Simulation summary

At the PBE0-D3(BJ)//ωB97X-D3(BJ) level, e + InH(OH)<sub>2</sub> → H + In(OH)<sub>2</sub>+ + 2e (dissociative ionization, gas phase) (remark: not checked against measurements) shows a 0 K thermochemical threshold energy of 10.46 eV. According to B2GP-PLYP-D3(BJ)//ωB97X-D3(BJ), the gas-phase dissociative ionization e⁻ + MoCl2(OEt) → MoCl2⁺ + OEt + 2 e⁻ (remark: not checked against measurements; a structure keeps a stray imaginary mode) has a 0 K thermochemical threshold energy of 12.57 eV. At the r2SCAN-D4//ωB97X-D3(BJ) level, the gas-phase reaction e + MoF<sub>5</sub>Cl → MoF<sub>4</sub>Cl + F⁺ + 2e (remark: not checked against measurements) shows a 0 K thermochemical threshold energy of 21.39 eV. At the r2SCAN-D4//ωB97X-D3(BJ) level, the gas-phase dissociative electron attachment e⁻ + MoO2(NMe2)2 → MoO2(NMe2) + NMe2⁻ (remark: not checked against measurements) shows a 0 K thermochemical threshold energy of 2.87 eV. At the CCSD(T)//ωB97X-D3(BJ) level, the gas-phase dissociative electron attachment e⁻ + LaH(NHMe)2 → La(NHMe)2 + H⁻ (remark: not checked against measurements) shows a 0 K thermochemical threshold energy of 2.13 eV. According to r2SCAN-D4//ωB97X-D3(BJ), the gas-phase dissociative electron attachment e⁻ + Ru(NH3) → Ru⁻ + NH3 (remark: not checked against measurements; a ground state's spin is unsure; an atom's spin-orbit lowering may be too small) has a 0 K thermochemical threshold energy of -0.39 eV. According to ωB97M-V//ωB97X-D3(BJ), the gas-phase ion-pair formation e⁻ + Ni(CO)(PMe3) → Ni(PMe3)⁻ (as loosely held pieces) + CO⁺ + e⁻ (remark: not checked against measurements; the double hybrid and the other functionals disagree) has a 0 K thermochemical threshold energy of 15.99 eV. At the PBE0-D3(BJ)//ωB97X-D3(BJ) level, gas-phase negative ion formation via e⁻ + ZrClBr → ZrCl⁻ + Br (remark: not checked against measurements) shows a 0 K thermochemical threshold energy of 3.68 eV. At the ωB97M-V//ωB97X-D3(BJ) level, the gas-phase dissociative electron attachment e⁻ + GaHMeCl → GaHMe + Cl⁻ (remark: not checked against measurements) shows a 0 K thermochemical threshold energy of 1.06 eV. According to r2SCAN-D4//ωB97X-D3(BJ), the gas-phase electron-impact dissociative ionization C<sub>4</sub>F<sub>10</sub> + e⁻ → CF<sub>3</sub>CFCF<sub>2</sub>CF<sub>3</sub>⁺ (rearranged) + F + 2e⁻ (parent molecule: decafluorobutane) has a 0 K thermochemical threshold energy of 14.24 eV. At the B2GP-PLYP-D3(BJ)//ωB97X-D3(BJ) level, the gas-phase dissociative ionization e⁻ + isoprene → CH2CHCCH2⁺ + CH3 + 2 e⁻ (parent molecule: 2-methyl-1,3-butadiene) (remark: this method's mean absolute error is over its lab check's limit) shows a 0 K thermochemical threshold energy of 11.21 eV. According to r2SCAN-D4//ωB97X-D3(BJ), the gas-phase reaction e + RuH<sub>2</sub>F → RuHF + H⁺ + 2e (remark: not checked against measurements; a species has a lower, rearranged form; a ground state's spin is unsure) has a 0 K thermochemical threshold energy of 16.07 eV. According to PBE0-D3(BJ)//ωB97X-D3(BJ), the gas-phase reaction e + CF<sub>3</sub>CF<sub>2</sub>CHF<sub>2</sub> → CF<sub>3</sub>CF<sub>2</sub>CHF + F⁺ + 2e (parent molecule: 1,1,1,2,2,3,3-heptafluoropropane) has a 0 K thermochemical threshold energy of 22.25 eV. According to PBE0-D3(BJ)//ωB97X-D3(BJ), the gas-phase reaction e + PdI<sub>2</sub> → PdI + I⁺ + 2e (remark: not checked against measurements; includes a large, rough spin-orbit shift) has a 0 K thermochemical threshold energy of 11.98 eV. According to CCSD(T)//ωB97X-D3(BJ), the gas-phase DEA channel C<sub>2</sub>H<sub>5</sub>Cl + e⁻ → CH<sub>2</sub>ClCH<sub>2</sub>⁻ (as loosely bound fragments) + H (parent molecule: chloroethane) (remark: not checked against measurements) has a 0 K thermochemical threshold energy of 1.30 eV. According to B2GP-PLYP-D3(BJ)//ωB97X-D3(BJ), the gas-phase reaction e + SnFCl<sub>2</sub> → SnCl<sub>2</sub> + F⁺ + 2e (remark: not checked against measurements) has a 0 K thermochemical threshold energy of 20.14 eV.